{"compound": "AgCuPdSn", "space_group": "Pmn21", "system": "(100) surface, 9.0 Å film", "method": "PBEsol", "mean distance to the nearest neighbour [Å]": 2.712, "distance between the film's outermost nuclei [Å]": 7.048, "shortest distance between two atoms [Å]": 2.673}
{"compound": "CuTi", "space_group": "P4/mmm, tetragonal", "system": "(110) face, 7.4 Å film", "method": "LDA", "mean distance to the nearest neighbour [Å]": 2.557, "distance between the film's outermost nuclei [Å]": 5.675, "shortest distance between two atoms [Å]": 2.499}